Compound	Symmetry	Case	Theory	Remark	Result
WOCl4 on Si-terminated tetragonal WSi2(112) with 3.2 N(CH3)2 nm⁻² preadsorbed	-	surface cell area 1.24 nm²	optB88-vdW//rev-vdW-DF2	the same calculation in rev-vdW-DF2 missed its lab check on clean surfaces; an adsorbed state may be short-lived	ΔΔE_ads vs. clean surface (positive = weaker binding) 0.03 eV
carbon	Fd-3m	Ge_C–V_C center, charge +1, spin 1/2, about C2h symmetry, nucleus: C with 4 C at 1.51 to 1.55 Å, 1.51 Å from the atom with the most spin, mean of 4 alike	HSE06	-	smallest-magnitude principal value of the ¹³C hyperfine tensor -3.82 MHz; principal ¹³C hyperfine coupling constant of intermediate magnitude -8.93 MHz; largest-magnitude principal component of the carbon-13 HFC tensor -9.26 MHz; core-polarization correction to the ¹³C Fermi-contact hyperfine coupling -0.66 MHz
amorphous indium gallium oxide with an atomic In:Ga ratio of 3:1	-	O atom (bonded to 3 In; 2.64 Å from the defect) at interstitial H (charge +1; as a hydroxyl; nearest metals Ga at 2.5 Å, In at 2.6 Å, In at 2.9 Å, In at 3.0 Å and In at 3.1 Å)	r2SCAN	not checked against measurements; a learned potential made the glass; without the cell's charged background, about 0.2 eV higher per unit of positive charge; with the core hole its sign may differ	O 1s BE shift (initial state only) vs. mean O BE of the defect-free film 0.21 eV; O 1s BE shift (initial state only, same atom, defective minus pristine) 0.19 eV
TS4 of Si-N bond breaking in Si(CH3)2(NH2)-NHSiH3 (SiCN cluster model) by the H2F3⁻ anion in water	-	3 further explicit waters, etchant at 1 mol/L, associative path; at this point: Si-N breaks	ωB97M-V/SMD//B3LYP-D4	-	Si(central)–N(leaving) Wiberg index 0.19; intrinsic atomic orbital (IAO) charge on the Si center 1.69 e; leaving N atom charge (IAO) -0.98 e
SiO2 on the polar faces of Al0.25Ga0.75N	-	N atom (bonded to 1 Al at 1.87 Å and 3 Ga at 1.92 to 1.95 Å; 3.1 Å from the defect's centre; 3.9 Å into the Al0.25Ga0.75N from the interface at the metal face (0001) of Al0.25Ga0.75N) at a Ga dangling bond (backed by three N) with Si in place of the Ga (charge +1; spin moment 1 μB; 0.8 Å into the Al0.25Ga0.75N from the interface at the metal face (0001) of Al0.25Ga0.75N) in a stack	HSE06	one small model of the interface	nitrogen partial atomic charge (IAO scheme, ground state) -0.92 e
C-type yttrium oxide	-	Ge_Y–H_i center, charge -1, spin 1/2, on the Y site with 6 O at a mean 2.28 Å, about C1 symmetry, nucleus: O with 1 Ge at 1.93 Å and 3 Y at 2.24 to 2.41 Å, 1.93 Å from the atom with the most spin	DD-PBE0 on HSE06 geometries	this charge is never the stable one	¹⁷O Fermi contact term -3.52 MHz; anisotropic ¹⁷O hyperfine coupling constant b (A∥ = a + 2b) -7.94 MHz; eQV_zz/h at the ¹⁷O nucleus -2.71 MHz; net unpaired spin inside the atomic Voronoi polyhedron 0.053 electrons
GeS2 glass	-	reaction S-S + H2 → S-H + H-S of one molecule with one S-S bond, average of 2 typical bonds	PBE0-D3(BJ) on r2SCAN+rVV10 geometries	barely checked against measurements; a learned potential made the glass; probably about 0.2 eV too low, to judge by coupled cluster on molecules; many such bonds gave no path	ΔE‡ relative to the molecule's lowest minimum beside the bond 2.16 eV
α-cristobalite SiO2(101) with 4.9 single silanols per nm²	-	reaction O-H* + In(acac)3 → O-In(acac)2* + Hacac (first ligand exchange), 1.63 nm² cell	transition-state theory on HSE06-D3(BJ)//r2SCAN+rVV10 with a ωB97M-V cluster correction	r2SCAN+rVV10 missed its lab check on barriers; a higher saddle may lie on the way; the products lie above the transition state	decadic logarithm of the unimolecular rate constant (s⁻¹) for reaction of the adsorbed complex at 100 °C 8.9; decadic logarithm of the unimolecular rate constant (s⁻¹) for reaction of the adsorbed complex at 200 °C 9.7; decadic logarithm of the unimolecular rate constant (s⁻¹) for reaction of the adsorbed complex at 300 °C 10.2; decadic logarithm of the unimolecular rate constant (s⁻¹) for reaction of the adsorbed complex at 400 °C 10.6
rutile-type TiO2 with 1 Zn on the Ti sublattice and 2 F on the O sublattice per 16-formula-unit cell	-	lowest in energy of the arrangements tried, relaxed to σij = 0, Cm space group, indexed on the ideal rutile cell with a ≤ b	PBEsol	not checked against measurements	cell parameter a 4.608 Å; b-axis lattice constant 4.608 Å; lattice parameter c 2.947 Å; V per formula unit 31.28 Å^3; maximum absolute deviation of the lattice angles α, β, γ from 90° 0.8 degrees
Ga2O3 in the amorphous phase	-	Ga atom (bonded to 4 O; 3.29 Å from the defect) at interstitial H (charge -1; as H on metal; nearest metals Ga at 1.6 Å, Ga at 2.8 Å, Ga at 2.9 Å, Ga at 3.0 Å and Ga at 3.2 Å)	r2SCAN	such values missed their lab check; a learned potential made the glass; usually not the lowest form at this charge	quadrupole interaction constant C_Q of the ⁷¹Ga nucleus 22.2 MHz; electric-field-gradient (EFG) asymmetry η 0.68
near-interfacial arsenic vacancy in the Al2O3/In0.5Ga0.5As(110) system	-	interface 1 (Al2O3 on the upper (110) face of In0.5Ga0.5As), 3.1 Å into In0.5Ga0.5As, bonded to 2 Ga + 2 In	TASK	one site in one model; includes a wider rearrangement of the stack; not converged with the cell's size; the same calculation in HSE06 missed its lab check	Fermi level position above the In0.5Ga0.5As VBM where the stable charge state changes between +1 and 0 0.34 eV; Fermi level position above the In0.5Ga0.5As VBM where the stable charge state changes between 0 and -1 0.45 eV
a free-standing (201) film of 8 cation layers cut from antipolar orthorhombic (Pbca) HfO2	-	indexed on a 10.0 × 5.2 × 5.0 Å cell, with 6 H2O taken up on each face per 74 Å² cell	r2SCAN+rVV10	not checked against measurements	effective coordination number in cation layer 1 from the surface, averaged over both faces 6.3; effective coordination number in cation layer 2 from the surface, averaged over both faces 6.9; effective coordination number in cation layer 3 from the surface, averaged over both faces 6.9; effective coordination number in cation layer 4 from the surface, averaged over both faces 6.85
lead zirconate	Pbam	point defect N_i	HSE06	a lower state may be missing; the host's gap is unsure; this method missed its lab check	(3+/0) transition level above the valence band 1.40 eV; (3+/0) transition level below the conduction band 2.52 eV; (0/-) acceptor level above the valence band 1.72 eV; (0/-) acceptor level below the conduction band 2.20 eV
O vacancy with 2 added H atoms near the amorphous SiO2/amorphous InGaZnO4 interface	-	5.6 Å from interface 1 on the amorphous SiO2 side	HSE06	one site in one model; includes a wider rearrangement of the stack; an unsure charge correction; not checked against measurements	E_bind(2 H) referenced to free atoms, positive for binding, q = +2 for both initial and final states 3.94 eV
amorphous InGaZnO4 (cooled at 3 K/ps)	-	O atom (neighbours Zn at 1.97 Å (which has 3 O), In at 2.16 Å (6 O), In at 2.22 Å (6 O), In at 2.34 Å (4 O); 2.93 Å from the defect) at an O vacancy with one H 4.1 Å away (charge 0; as H on metal; the missing O was bonded to 1 In, 1 Ga and 1 Zn; the metals nearest to the vacant site are In at 2.2 Å, Zn at 2.3 Å, In at 2.5 Å, Zn at 2.5 Å and Zn at 3.2 Å)	LAK on r2SCAN geometries	not checked against measurements; a learned potential made the glass; the structure isn't a minimum in HSE06; it may ionize in a larger cell; this form is never the stable one in HSE06	Fermi contact coupling A_iso of ¹⁷O -79.0 MHz; principal value of A(¹⁷O) with the smallest magnitude -73.0 MHz; principal value of A(¹⁷O) with the second-largest magnitude -73.0 MHz; principal ¹⁷O hyperfine coupling constant of largest magnitude -92.0 MHz
clean GaSb(110) surface	-	etch step NF3(g) → F (on 1 Ga) + NF2 (on 1 Sb) (NF3 breaking its N-F bond), 1.58 nm² surface cell	HSE06-D3(BJ)//r2SCAN+rVV10	not checked against measurements	adsorption energy ΔE_ads of the unreacted species (more negative = more strongly bound) -0.15 eV; reaction energy ΔEr (product relative to isolated reactants) -1.96 eV
W replacing Al at the Σ5 (310) symmetric tilt boundary about [001] in the θ phase CuAl2	-	0.91 nm² per solute atom	r2SCAN	not checked against measurements	E_seg at the most stable segregation site, relative to a substitutional site in bulk CuAl2 (negative if bound) -0.55 eV
reaction Hf(CH3)(NH2)Cp2* → Hf(CH3)Cp2* + NH2* on Hf/N-terminated HfN(100)	-	-	harmonic transition-state theory on r2SCAN+rVV10//rev-vdW-DF2	the same calculation in rev-vdW-DF2 missed its lab check on barriers	log10 of the forward rate constant in s⁻¹ at 200 °C 4.6; log10 of the forward rate constant in s⁻¹ at 300 °C 6.1; log10 of the forward rate constant in s⁻¹ at 400 °C 7.2; log10 of the site-normalized backward rate constant in s⁻¹ at unit coverages, 300 °C 9.9
an O vacancy with added NH near the interface of HfO2 on Si(001)	-	0.3 Å into the amorphous HfO2 from interface 1, the upper (001) face of Si against HfO2	HSE06	one site in one model; the passivant doesn't stay bonded at the defect; includes a wider rearrangement of the stack; its depth differs with its charge; this method missed its lab check	Et − Ev (+2/0), Si 0.96 eV
ruthenium monosilicide	Pm-3m	point defect In_Ru	PBEsol on r2SCAN geometries	not checked against measurements; may not be converged with the cell's size	solution energy of In relative to bulk In and bulk Ru 5.23 eV
C-alloyed SrHfO3 perovskite with 1 C on the Hf sublattice per 8 formula units	-	σ = 0, SG P1, apc ≤ bpc ≤ cpc	r2SCAN+rVV10	not checked against measurements; includes local shifts around the defects	avg. Hf polar shift ∥ a 0.036 Å; mean Hf polar displacement along the b axis 0.028 Å; site-averaged Hf polar displacement δc 0.052 Å; polarization P from ionic displacements and formal charges 24.3 μC/cm2
one Hf adatom on TiN(111) fully covered with NH at the bulk-continuation N sites	-	-	rev-vdW-DF2	the same calculation in r2SCAN+rVV10 missed its lab check on metal adatoms; the adatom is metastable, as it's lower once it enters or rearranges the surface; it has partly or wholly broken a bond of the surface; an idealized termination	adsorption energy relative to the free atom (negative = bound) -7.423 eV
clean Co(0001)	-	C atom (in C7H10Pt; bonded to H and 2 C, and to 2 Co of the surface) of reacted Pt(MeCp)Me3 (split into C7H10Pt (on Co) and 2 × CH3 (on Co)), at a coverage of 1.19/nm²	r2SCAN ΔSCF on r2SCAN+rVV10 geometries	not checked against measurements; other products may be lower	core-level C 1s binding-energy shift (relative to C bonded to H, 2 C and Pt in gaseous Pt(MeCp)Me3, a mean over 2 such atoms, after adding the adsorbate-free surface's work function) -1.04 eV; initial-state part of the C 1s shift (relative to C bonded to H, 2 C and Pt in gaseous Pt(MeCp)Me3, a mean over 2 such atoms, after adding the adsorbate-free surface's work function) 1.47 eV; final-state (screening) part of the C 1s shift (relative to C bonded to H, 2 C and Pt in gaseous Pt(MeCp)Me3, a mean over 2 such atoms, after adding the adsorbate-free surface's work function) -2.51 eV
clean Rh(111)	-	band of the C-O stretch of CO bonded to three Rh (one mode per cell) at the reacting site after the step Ni(CO)4 → Ni(CO)3* + CO*, cell area 1.0 nm²	rev-vdW-DF2	the product may have lower forms	average bond length for the stretching mode 1.193 Å
BPSG oxide with atomic ratios B/Si = 3/14 and P/Si = 2/14 (simulation cell Si28B6P4O75)	-	reaction B-O + H2S → B-SH + H-O of one molecule with one B-O bond, at the bond with the lowest TS energy found	r2SCAN on r2SCAN+rVV10 geometries	barely checked against measurements; the glass is a bond-switching model; probably about 0.2 eV too low, to judge by coupled cluster on molecules; the attacked bond doesn't fully break; a higher saddle may lie on the way	ΔE‡ relative to the molecule's lowest minimum beside the bond 1.50 eV
Ir(cod)Cp adsorbed on Ir(111) precovered with 5.6 NH per nm²	-	1.61 nm² cell, cod: 1,5-cyclooctadiene	rev-vdW-DF2	the layer has a lower arrangement that the search missed; the search may have missed a lower arrangement of the layer	longest iridium-carbon bond length in the adsorbate 2.30 Å; longest C–C bond in the adsorbed species 1.54 Å
wurtzite GaN	P63mc	As on N's site next to Cd on Ga's site, in its lowest form at each charge	r2SCAN	not checked against measurements	charge-state +1 relaxation volume, Fermi level pinned to the valence band edge 23.9 Å^3; relaxation volume ΔV_rel of the +1 charge state, Fermi energy at the conduction band edge 29.6 Å^3; rate of change of the formation energy with equibiaxial tensile strain in (001), charge +1, Fermi level at the top of the valence band -643 meV/%; dE_f/dε (uniaxial stress ∥ [100], tensile ε > 0, q = +1, EF = E_VBM) -217 meV/%
SiICH3/ScSi(010) (Sc/Si-terminated, axis convention c < a < b)	-	-	rev-vdW-DF2	some starts fell apart, so it may be short-lived	Bader net charge Q_ads -0.66 e; adsorbate-induced work function change, one adsorbate per 1.16 nm² 0.88 eV; highest harmonic vibrational frequency of the adsorbate 2969 1/cm
gaseous NbCl4(OtBu)	-	name: (tert-butoxo)tetrachloroniobium	G0W0@ωB97X-D3(BJ)//ωB97X-D3(BJ)	not checked against measurements	binding energy of occupied level 13 counted down from the HOMO, degenerate levels counted once 13.9 eV; binding energy of occupied level 14 counted down from the HOMO, degenerate levels counted once 14.5 eV; binding energy of occupied level 15 counted down from the HOMO, degenerate levels counted once 15.1 eV; binding energy of occupied level 16 counted down from the HOMO, degenerate levels counted once 16.5 eV; binding energy of occupied level 17 counted down from the HOMO, degenerate levels counted once 17.2 eV; binding energy of occupied level 18 counted down from the HOMO, degenerate levels counted once 19.7 eV
SH/H-terminated Ge(100)-(2×1) (one of each per dimer, all SH on the same side of the dimer row)	-	band of the bend of SH bonded to Ge (2 modes per cell) at the reacting site after the step S-H* + Hf(NMe2)4 → S-Hf(NMe2)3* + HNMe2, cell area 1.3 nm²	rev-vdW-DF2	not checked against measurements; the product may have lower forms	IR intensity per cell with the field normal to the surface 0.0 km/mol
β-silicon nitride	-	point defect Rh_Si, charge 0, spin 1/2, about Cs symmetry, nucleus: Si with 4 N at 1.71 to 1.75 Å, 2.96 Å from the atom with the most spin, mean of 2 alike	HSE06	-	net unpaired spin inside the atomic Voronoi polyhedron 0.003 electrons; s contribution to the site's PAW-sphere spin magnetisation 0.001 electrons; p-projected spin magnetization within the atom's PAW sphere 0.001 electrons; atomic d spin population ρd (PAW sphere) 0.001 electrons
amorphous indium zinc oxide with an atomic In:Zn ratio of 1:5	-	O atom (bonded to 4 Zn; 3.33 Å from the defect) (the higher in coupling of 2 such) at an O vacancy (charge 0; the missing O was bonded to 1 In and 3 Zn; nearest metals Zn at 1.7 Å, Zn at 1.7 Å, Zn at 1.7 Å, In at 2.5 Å and In at 3.4 Å)	LAK on r2SCAN geometries	such values missed their lab check; a learned potential made the glass; the sign means little, as η is near 1	¹⁷O quadrupolar coupling constant C_Q 1.65 MHz